Computed values

HSE06 run on rhombohedral Pt2Cu3 in No. 166, in the unit cell of Co2Cu3 finished: density of states within about 0.2 eV of the Fermi level = 0.272 states/eV per atom
PBEsol+U run on tetragonal UPO in No. 129 (remark: doubtful) finished: density of states within about 0.2 eV of the Fermi level = 0.415 states/eV per atom, spin polarisation near the Fermi level = 43.35 %
PBEsol run on cubic Hf2Co6C in No. 225 finished: density of states within about 0.2 eV of the Fermi level = 0.552 states/eV per atom, spin polarisation near the Fermi level = -32.60 %, shear modulus (Hill average) = 112.7 GPa, Young's modulus (Hill average) = 291.8 GPa, elastic constant C12 = 178.0 GPa, elastic constant C44 = 132.7 GPa
r²SCAN run on tetragonal Ba2CoAuN in No. 123 finished: density of states within about 0.2 eV of the Fermi level = 0.447 states/eV per atom